Cu2CdSiSe2S2 (C2) was studied in r²SCAN, where its net magnetization equals 0.00 μB per atom.